r2SCAN+rVV10 gives polar orthorhombic (Pca21) ZrO2 with In on 3.12% of the cation sites and Nb on 3.12% of the cation sites (stress-free, one quasi-random Zr30InNbO64 cell, single domain, axis 1 the long one and 3 along the polarization as counted from fluorite) (remark: not checked against measurements) a piezoelectric coefficient d$_{33}$ of -2.6 pm/V, a piezoelectric coefficient d$_{31}$ of -3.3 pm/V, a piezoelectric coefficient d$_{32}$ of -3.0 pm/V, a piezoelectric coefficient d$_{15}$ of -3.2 pm/V, a piezoelectric coefficient d$_{24}$ of 8.5 pm/V and an effective d33,f of a film clamped by its substrate, along c of -4.55 pm/V.

r2SCAN+rVV10 gives wurtzite AlN with Fe on 4.17% of the cation sites (stress-free, one quasi-random Al46Fe2N48 cell, single domain) (remark: this method missed its lab check) a piezoelectric coefficient d$_{33}$ of 5.1 pm/V, a piezoelectric coefficient d$_{31}$ of -2.1 pm/V, a piezoelectric coefficient d$_{15}$ of -2.5 pm/V and an effective d33,f of a film clamped by its substrate, along c of 3.90 pm/V.

DFT (LDA) gives wurtzite GaN with Ca on 16.7% of the cation sites and Hf on 16.7% of the cation sites (stress-free, one quasi-random Ga32Ca8Hf8N48 cell, single domain) (remark: the same calculation in r2SCAN+rVV10 missed its lab check) a piezoelectric coefficient d$_{33}$ of 12.6 pm/V, a piezoelectric coefficient d$_{31}$ of -5.5 pm/V, a piezoelectric coefficient d$_{15}$ of -4.9 pm/V and an effective d33,f of a film clamped by its substrate, along c of 6.80 pm/V.

r2SCAN+rVV10 gives polar orthorhombic (Pca21) HfO2 with uncompensated vacancies on 3.12% of the O sites (stress-free, Hf32O62 cell, single domain, axis 1 the long one and 3 along the polarization as counted from fluorite) (remark: not checked against measurements) a piezoelectric coefficient d$_{33}$ of -3.2 pm/V, a piezoelectric coefficient d$_{31}$ of -1.9 pm/V, a piezoelectric coefficient d$_{32}$ of -1.8 pm/V, a piezoelectric coefficient d$_{15}$ of -1.9 pm/V, a piezoelectric coefficient d$_{24}$ of 6.6 pm/V and an effective d33,f of a film clamped by its substrate, along c of -4.40 pm/V.